β-Ga2O3 film (C2/m phase, (100) orientation, free-standing, 6 cation layers), 2×1 periodicity, unpassivated, Sc substituted for Ga at 1 per 35 Å² cell in cation layer 1 from the surface, orientation indexed to a = 12.2 Å, b = 3.0 Å, c = 5.8 Å by r²SCAN+rVV10 (remark: not checked against measurements) => solution energy (taking up bixbyite Sc2O3 and giving off β-Ga2O3) 0.104 eV per Sc, Δ(E_vac,near − E_vac,far) on doping (faces near to and far from the dopants) -0.31 eV
a free-standing (10-10) film of 6 cation layers cut from wurtzite (P63mc) GaN, 2×1 cell, bare, doped with 1 Sc for Ga per 33 Å² cell, dopants in the middle layers by r²SCAN on r²SCAN+rVV10 geometries (remark: not checked against measurements) => solution energy (taking up rock-salt ScN and giving off wurtzite GaN) 1.017 eV per Sc, doping-induced change in vacuum-level offset (absolute value) 0.08 eV